Crystal, Symmetry, Case, Method, Remark, Result
Se2 Ti1, -, "two-dimensional structure, two monolayers stacked with a 180° twist, selenium above titanium", LDA, -, mean density of states in a window of roughly ±0.2 eV centred on EF 0.316 states/eV per atom; binding energy per unit area between the two layers 0.250 J/m^2
ordered K0.5Na0.5HO, Pm, -, PBEsol, -, average high-frequency dielectric constant 2.405
Al1 As1 Bi1 In1, Pmm2, -, PBEsol, -, ρ_calc 5.950 g/cm^3; average nearest-neighbour interatomic distance 2.609 Å; a-axis length 4.340 Å; lattice parameter b 4.407 Å; cell length c 6.212 Å; average distance from Bi to its 4 nearest neighbors 2.775 Å
In1 P1 S1 Zn1, R3m, -, PBEsol, -, hole conductivity effective mass (directional harmonic mean) 0.204 m_0
In1 Te1, -, "two-dimensional structure, parallel bilayer, Te-on-Te stacking", PBE+D3(BJ), -, theoretical Eg (direct) 1.310 eV
Al1 Ga1 In1 O6 Sc1, R3, "m/n superlattice, m = 1, n = 1", HSE03, -, theoretical E_gap 4.5 eV
Pb1 S1 Se1 Sn1, R3m, -, PBEsol, -, volume per atom 26 Å3/atom
Ni1 Pd1, P-3m1, "m/n superlattice, m = 4, n = 4", PBE, -, formation enthalpy 0.1 eV per atom
ordered In0.5Ga0.5Sb, P-4m2, "m/n superlattice, m = 2, n = 2", PET-OMat-S (machine-learned potential), -, "Voigt–Reuss–Hill shear modulus 21.75 GPa; modulus of elasticity (Hill average) 55.08 GPa; VRH Poisson's ratio 0.266; hardness (Vickers, empirical estimate) 3.284 GPa; polycrystalline longitudinal sound velocity 3.571 km/s; transverse wave speed cT in a polycrystalline solid 2.016 km/s"
Co2 Hf1 Si1, P4/mmm, -, LDA, -, mean density of states in a window of roughly ±0.4 eV centred on EF 0.675 states/eV per atom
S2 Sn1 Te2 Zr1, P3m1, -, LDA, -, formation enthalpy -0.8 eV per atom
Mn1 S2, -, two-dimensional structure, PBE+D3(BJ), not the ground state, mean density of states in a window of roughly ±0.2 eV centred on EF 0.327 states/eV per atom; spin polarisation near the Fermi level -23.44 %; maximum site-projected spin moment 2.661 Bohr magnetons
InS, -, "sheet, two layers, parallel, S over In", PBE+D3(BJ), -, E_vac − E_CBM 4.7 eV
ordered Hf0.5Zr0.5S0.5Se0.5Te, P3m1, "m/n superlattice, m = 1, n = 1", LDA, -, theoretical E_gap 0.0 eV
Ge2 Si2 Ta1 Zr1, C2, "m/n superlattice, m = 1, n = 1", RPBE, -, mean density of states in a window of roughly ±0.4 eV centred on EF 0.284 states/eV per atom
ordered InP0.5Sb0.25As0.25, P-4m2, "m/n superlattice, m = 2, n = 2", PBEsol+D3, -, theoretical E_gap 0.0 eV
Cu1 I8 In2 Na1, P3m1, "m/n superlattice, m = 2, n = 2", PBE+D3(BJ), -, volume per atom 33 Å3/atom
Au2 Pd1 Pt1, P-6m2, "m/n superlattice, m = 1, n = 1", r2SCAN, -, volume per atom 17 Å3/atom
AlBN2, P3m1, -, PBE, -, hole conductivity effective mass (directional harmonic mean) 0.837 m_0
In1 Sb1 Te3, -, "two-dimensional structure, bilayer, 0° twist, Te atop Sb", PBE+D3(BJ), -, a-axis length 4.247 Å; average nearest-neighbour interatomic distance 2.978 Å; thickness d from the bottommost to the topmost atom 17.15 Å; vertical separation of the two layer centers 10.01 Å
Al2 As2 In1 P1, Imm2, -, PBE0@PBE, -, theoretical E_gap 2.7 eV
Ag3 Au3 In2, P-6m2, -, PET-OMAD-S (machine-learned potential), -, bulk modulus B0 112 GPa
Co6 Fe1 Mn1, Pmm2, "m/n superlattice, m = 2, n = 2", MEAM (force field), -, volume per atom 11 Å3/atom
ordered PdSi0.5Ge0.5, P21/c, "m/n superlattice, m = 2, n = 2", PBEsol, -, volume per atom 15 Å3/atom